Calculated properties

Task: estimate the r2SCAN on HSE06 geometries result for N on O's site next to Zr on Al's site in alpha-Al2O3 in R-3c (charge -1, spin 1/2, about C1 symmetry, nucleus: O with 3 Al at 1.81 to 2.04 Å and 1 Zr at 2.22 Å, 2.22 Å from the atom with the most spin) (remark: in a test radical the isotropic part was over 25% off the all-electron value).
Answer: isotropic hyperfine interaction with the oxygen-17 nucleus -13.4 MHz and ¹⁷O anisotropic HFCC A_aniso (A∥ = A_iso + 2A_aniso) -3.67 MHz

Task: estimate the r2SCAN on HSE06 geometries result for a complex of a Ba dopant on a Hf site and the Cu interstitial (Ba(Hf)–Cu(i)) in monoclinic hafnia in P21/c, no. 14 (charge +1, spin 1, about C1 symmetry, nucleus: O with 2 Hf at 2.01 to 2.05 Å, 1 O at 2.04 Å and 1 Ba at 2.44 Å, 3.82 Å from the atom with the most spin) (remark: in a test radical the isotropic part was over 25% off the all-electron value).
Answer: isotropic hyperfine interaction with the oxygen-17 nucleus -41.7 MHz and ¹⁷O anisotropic HFCC A_aniso (A∥ = A_iso + 2A_aniso) -36.8 MHz